Calculated properties

| Formula | Space group | Functional | Calculated band gap [eV] | experiment |
|---|---|---|---|---|
| alpha-Ce₂S₃ | - | r²SCAN | 0.0 | Ce2S3 (phase not stated): band gap = 2.1 eV |
| IrNb₃S₈ | #15 | HSE | 0.0 | - |
| K₂CdVCl₆ | #225 | HSE | 2.9 | - |
| Sc₁₂Co₆Ga | #204 | r²SCAN | 0.0 | - |
| ordered Na₀.₅Li₀.₅PbCl₃ | #146 | HSE | 4.9 | - |
| La3NSe3 | C2/m | HSE | 2.2 | - |
| ordered Cs₀.₅K₁.₅ZnH₄ | #164 | HSE | 3.8 | - |
| Bi₂Se₃ | #164 | HSE | 0.9 | Bi2Se3 (phase not stated): band gap = 0.3 eV (approximate value) |